First-principles data

formula & theory & remark & result \\
\hline
amorphous Ti44Si33Ta23 oxide & r2SCAN+rVV10 & a learned potential made the glass & mean Z*_O -2.22 e; mean Z*_Si 3.86 e; mean Z*_Ta 5.91 e; mean Z*_Ti 4.65 e \\
amorphous antimony-tellurium-selenium (27 at.% Sb, 38 at.% Te and 35 at.% Se) & r2SCAN with HSE06's shift & a learned potential made the glass & n at 1550 nm 4.420 \\